{"compound": "ZrO₂:Sc,W (6.25 and 3.12 cat%, respectively) in the monoclinic P21/c phase", "system": "fully relaxed, single Zr₂₉Sc₂WO₆₄ SQS", "method": "DFT-HSE06", "remark": "not checked against measurements", "pseudocubic lattice parameter, shortest axis [Å]": 5.140, "intermediate-length cell edge in the pseudocubic setting [Å]": 5.185, "longest pseudocubic lattice parameter [Å]": 5.319}